Simulation summary

At the r²SCAN+rVV10//rev-vdW-DF2 level, Mo((CH3)3CN)2Cl2 adsorbed on Mo(110) precovered with 11.4 H per nm² (slab area 1.75 × 10⁻¹⁴ cm² per cell) (remark: the same calculation in rev-vdW-DF2 missed its lab check on clean surfaces) shows a ΔE_ads (negative for stable adsorption) of -4.81 eV.
At the rev-vdW-DF2 level, N2(ads) on Ru(0001) with an initial acetylacetonate coverage of 2.5 per nm² (1.59 nm² cell, acac: acetylacetonate) (remark: this method missed its lab check on clean surfaces) shows a ΔE_ads (negative for stable adsorption) of -0.73 eV.
According to ωB97M-V//r²SCAN+rVV10, GaEt3 adsorbed on bare Cu2O(111) (adsorbed as the whole molecule, 0.81 per square nanometre) (remark: not checked against measurements; partly dissociated, with a bond stretched by over 18%; at best metastable, as a reacted form is lower in r2SCAN+rVV10) has a binding energy to the surface (negative if bound) of -2.09 eV.
According to r²SCAN+rVV10, hexafluorobutadiene adsorbed on bare MgO(100) (adsorbed as the whole molecule, 0.71 per square nanometre) (remark: not checked against measurements; at best metastable, as a reacted form is lower in r2SCAN+rVV10) has a binding energy to the surface (negative if bound) of -1.16 eV.
At the vdW-DF2 level, RuO4 on the bare CoSi2(111) surface, terminated by a complete Si-Co-Si trilayer (adsorbed as the whole molecule, 0.91 per square nanometre) (remark: not checked against measurements; may include a relaxation of the slab itself; partly dissociated, with a bond stretched by over 18%; at best metastable, as a reacted form is lower in r2SCAN+rVV10; a bond of the surface opens) shows a binding energy to the surface (negative if bound) of -5.95 eV.
According to RPBE//rev-vdW-DF2, SiHCl3 adsorbed on Ru/Si-terminated CsCl-type RuSi(110) precovered with 16.5 Ru per nm² (slab area 0.97 × 10⁻¹⁴ cm² per cell) (remark: the same calculation in rev-vdW-DF2 missed its lab check on clean surfaces; the program warned about an electronic state; an adsorbed state may be short-lived; it may split as it lands) has a ΔE_ads (negative for stable adsorption) of 0.37 eV.
At the ωB97M-V//r²SCAN+rVV10 level, SF6 adsorbed on the clean m-HfO2(001) surface (adsorbed as the whole molecule, 0.95 per square nanometre) (remark: not checked against measurements; the surface is metastable, as it has a lower form) shows a binding energy to the surface (negative if bound) of -0.43 eV.
According to ωB97M-V//r²SCAN+rVV10, BCl3 on α-cristobalite SiO2(101) with 4.9 Si-H/nm² (adsorbed as the whole molecule, 0.61 per square nanometre) (remark: not checked against measurements) has a binding energy to the surface (negative if bound) of -0.36 eV.
According to HSE06-D3//r²SCAN+rVV10, NH2 on bare tetragonal rutile GeO2(110) (adsorbed as the whole molecule, 0.93 per square nanometre) (remark: not checked against measurements; depends on the slab's thickness) has a binding energy to the surface (negative if bound) of -1.61 eV.
At the r²SCAN+rVV10//rev-vdW-DF2 level, CH3CH2OH on F-precovered Rh(111) (9.9 F/nm²) (slab area 1.01 × 10⁻¹⁴ cm² per cell) (remark: the same calculation in rev-vdW-DF2 missed its lab check on clean surfaces; the slab's lower magnetic state isn't used) shows a ΔE_ads (negative for stable adsorption) of -1.82 eV and a ΔE_ads relative to the clean surface (positive = weaker adsorption) of -0.87 eV.
According to optB88-vdW//rev-vdW-DF2, adsorbed NH3 on Al-terminated NiAl(100) (remark: the same calculation in rev-vdW-DF2 missed its lab check) has a ΔE_ads (negative for stable adsorption) of -1.30 eV.
At the RPBE-D3//r²SCAN+rVV10 level, MeOH adsorbed on Si(111), with one F on each top Si atom (coverage 0.87 per nm², intact) (remark: not checked against measurements; an idealized termination) shows a binding energy to the surface (negative if bound) of -0.15 eV.
According to rev-vdW-DF2, Co(tmeda)Cl2 adsorbed on Co/Si-terminated CoSi(100) precovered with 5.1 CH3 per nm² (1.56 nm² cell, tmeda: tetramethylethylenediamine) (remark: this method missed its lab check on clean surfaces) has a ΔE_ads (negative for stable adsorption) of -1.94 eV and a ΔE_ads relative to the clean surface (positive = weaker adsorption) of 1.78 eV.
At the ωB97M-V//r²SCAN+rVV10 level, N2 on the clean bixbyite In2O3(111) surface (adsorbed as the whole molecule, 0.56 per square nanometre) shows a binding energy to the surface (negative if bound) of -0.24 eV.
At the RPBE-D3//r²SCAN+rVV10 level, MoCl5 on bare tetragonal rutile SnO2(110) (adsorbed as the whole molecule, 0.78 per square nanometre) (remark: not checked against measurements; the gap nearly closes, so it's sensitive to the cell and method; depends on the slab's thickness; at best metastable, as a reacted form is lower in r2SCAN+rVV10) shows a binding energy to the surface (negative if bound) of -1.74 eV.
At the r²SCAN+rVV10//rev-vdW-DF2 level, MoOCl4 on the Si-terminated tetragonal MoSi2(112) surface at an initial Cl coverage of 6.5 atoms/nm² (slab area 1.24 × 10⁻¹⁴ cm² per cell) (remark: the same calculation in rev-vdW-DF2 missed its lab check on clean surfaces; the surface itself rearranges; the layer rearranges into a higher form than its reference, and a lower one may exist; an adsorbed state may be short-lived; may include a further rebuilding of the surface) shows a ΔE_ads (negative for stable adsorption) of -1.50 eV.